Calculated properties

polar o-Hf₀.₅Zr₀.₅O₂ with 6.25% of the cations replaced by Sn, film orientation (001), +2% biaxial strain, Hf₁₅Zr₁₅Sn₂O₆₄ simulation cell, one quasi-random structure
functional: HSE06 on r²SCAN+rVV10 geometries
remark: not checked against measurements
theoretical VBM–CBM gap (counting any defect levels): 5.41 eV

polar orthorhombic (Pca21) Hf0.5Zr0.5O2 with Gd on 6.25% of the cation sites and compensating vacancies on 1.56% of the O sites, clamped to the polar phase's (001) plane at -1% biaxial strain, in its own lowest orientation, one quasi-random Hf15Zr15Gd2O63 cell
functional: HSE06 on r²SCAN+rVV10 geometries
remark: not checked against measurements; 4f levels left out
theoretical VBM–CBM gap (counting any defect levels): 4.89 eV

(314̄0)-plane 180° domain wall of wz-AgI, IDB* with kinks 3.5 u.c. apart, migration step = shift of the existing kinks
functional: r²SCAN+rVV10
remark: not checked against measurements; small changes of the gap are unreliable
theoretical VBM–CBM gap (of a single domain, on the supercell's k-mesh): 1.79 eV
theoretical VBM–CBM gap (with the walls, on the supercell's k-mesh): 1.75 eV
valence-band edge shift with respect to the single domain: -0.03 eV
conduction band edge relative to a single domain's: -0.07 eV

wurtzite-structure GaN with 16.7% of its cation sites occupied by La, film orientation (0001), 0% biaxial strain, Ga₄₀La₈N₄₈ simulation cell, one quasi-random structure
functional: r²SCAN+rVV10
remark: the same calculation in HSE06 missed its lab check
theoretical VBM–CBM gap (counting any defect levels): 1.66 eV

lanthanum-doped Hf₀.₅Zr₀.₅O₂ in the polar Pca2_1 phase, La on 6.25% of cation sites with compensating V_O on 1.56% of O sites, coherent with the (111) plane of the polar phase at +3% biaxial strain, in its own most stable orientation, one SQS supercell (Hf₁₅Zr₁₅La₂O₆₃)
functional: HSE06 on r²SCAN+rVV10 geometries
remark: not checked against measurements
theoretical VBM–CBM gap (counting any defect levels): 5.06 eV

monolayer of SnTe isostructural with SnS, -2% zigzag strain, transverse lattice parameter fixed, optimized from a polar starting geometry
functional: HSE06 on r²SCAN+rVV10 geometries
remark: not checked against measurements
theoretical VBM–CBM gap: 0.79 eV

rs-AlN with 12.5 cation% Ca and 12.5 cation% Si, zero external stress, random alloy modelled by one Al₃₆Ca₆Si₆N₄₈ SQS
functional: r²SCAN+rVV10
remark: the same calculation in HSE06 missed its lab check
theoretical VBM–CBM gap (counting any defect levels): 3.06 eV

zb-AlN:Mg,Ti with Mg on 12.5% and Ti on 12.5% of cation sites, zero external stress, random alloy modelled by one Al₃₆Mg₆Ti₆N₄₈ SQS
functional: r²SCAN+rVV10
remark: the same calculation in HSE06 missed its lab check
theoretical VBM–CBM gap (counting any defect levels): 2.19 eV

titanium-doped tetragonal-phase ZrO₂ (P42/nmc), doping level 37.5% of cation sites, zero external stress, random alloy modelled by one Zr₂₀Ti₁₂O₆₄ SQS
functional: hybrid DFT (HSE06)
remark: not checked against measurements; the tetragonal cell is distorted, and is tetragonal only on average
theoretical VBM–CBM gap (counting any defect levels): 4.65 eV

the 180° domain wall on (31-40) in wurtzite MgSe, an IDB* with a kink every 3½ cells, whose step moves those kinks
functional: HSE06 on r²SCAN+rVV10 geometries
remark: not checked against measurements; small changes of the gap are unreliable
theoretical VBM–CBM gap (of a single domain, on the supercell's k-mesh): 3.62 eV
theoretical VBM–CBM gap (with the walls, on the supercell's k-mesh): 3.57 eV
valence-band edge shift with respect to the single domain: 0.07 eV
conduction band edge relative to a single domain's: 0.02 eV

wurtzite-structure AlN with 8.33% of its cation sites occupied by Gd, (0001) epitaxial film, +2% biaxial strain, alloy modeled by one Al₄₄Gd₄N₄₈ SQS, polarization reversal of 48 formula units along the lowest path found without constraints
functional: HSE06 on r²SCAN+rVV10 geometries
remark: 4f levels left out
theoretical VBM–CBM gap (at the transition state): 4.31 eV

tetragonal P42/nmc Hf₀.₅Zr₀.₅O₂ with Gd substituting 3.12% of the cation sites and F substituting 1.56% of the anion sites, zero external stress, random alloy modelled by one Zr₁₆Hf₁₅GdO₆₃F SQS
functional: hybrid DFT (HSE06)
remark: not checked against measurements; 4f levels left out
theoretical VBM–CBM gap (counting any defect levels): 5.95 eV